crystal  symmetry  case  theory  remark  result  measured
MgPdF₆ (magnesium palladium fluoride)  Fm3̄m  -  GW (G₀W₀@r²SCAN)  -  calculated direct band gap 5.564 eV  -
MnPt  Pmma  -  PBEsol+DMFT  -  largest screened d-shell local moment in the paramagnetic phase 3.963 Bohr magnetons; largest instantaneous d-electron local moment 4.063 Bohr magnetons  -
Sc₃Se₂Te₂  C2/m  -  SevenNet-l3i5 (machine-learned potential)  -  G_H 22.08 GPa; Hill-averaged Young's modulus 54.63 GPa; Poisson's ratio (Hill) 0.237; longitudinal sound velocity v_l (polycrystalline) 3.608 km s⁻¹; shear sound speed (polycrystalline) 2.118 km s⁻¹; Debye temperature Θ_D from the average sound velocity 234.7 K  -
Ir-Zn-Ga compound Ir₃ZnGa₂  P4/mmm  -  PBEsol  -  bulk elastic modulus 244 GPa  -
ScSeF  C2/m  +2.25% biaxial strain in the (001) plane  MACE-MPA-0+D3(BJ) (machine-learned potential)  -  lowest optical-branch frequency at the BZ center (negative for an imaginary mode) 80.18 1/cm  -
Li2GeMoN4  I-4  -  AFQMC  -  cohesive energy (E_coh) 4.608 eV atom⁻¹  -
Pt-Ni compound PtNi₄  I4/m  -3% uniaxial strain along [110]  r2SCAN  without LO-TO splitting  highest Γ-point phonon frequency 270 1/cm  -
NaSrInF6  P312  at 2.5 GPa  HSEsol  -  calculated band gap 7.79 eV  -
V-Mo-Au compound V₂MoAu  P4/nmm  -  MACE-MPA-0 (machine-learned potential)  -  ΔH_f -0.07 eV atom⁻¹  -
rock-salt CdS  Fm-3m  +0.5% biaxial strain in the (110) plane  r2SCAN  -  calculated band gap 0.71 eV  unstrained CdS (P63mc): band gap = 2.42 eV (bulk)
Ta-W-Nb compound Ta₂WNb₃  Amm2  -  vdW-DF3-opt2  -  density of electronic states g(E) within roughly 0.2 eV on either side of the Fermi level 1.202 states/eV per atom  -
PdFeOTe  P4/nmm  -1.5% uniaxial strain along [110]  MACE-MPA-0 (machine-learned potential)  doubtful: this method may have relaxed the cell to another structure than the given one; without LO-TO splitting  highest Γ-point phonon frequency 489 1/cm  -